crystal; case; functional; remark; energy of the initial state relative to the neutral site alone and H2 in the gas [eV]; energy of the transition state relative to the neutral site alone and H2 in the gas [eV]; energy of the final state relative to the neutral site alone and H2 in the gas [eV]
a regular Al-O bond near the interface of amorphous Al2O3 on bixbyite In2O3(001); 0.4 Å into the amorphous Al2O3 from interface 1, total charge 0, reaction: Al-O + H2 → Al-H + H-O; HISS; "one path at one site in one model; the bonds that change differ from those named; not checked against measurements"; 1.04; 2.39; 2.22
V_O near the nitrided SiO2/polar-face 4H-SiC interface; 0.4 Å into the amorphous SiO2 from interface 1, the Si face, (0001), of 4H-SiC against nitrided SiO2, total charge 0, reaction: Si-Si + H2 → Si-H + H-Si; r²SCAN+rVV10; "one path at one site in one model; may include a change elsewhere in the stack; not checked against measurements"; -0.07; 1.76; -0.41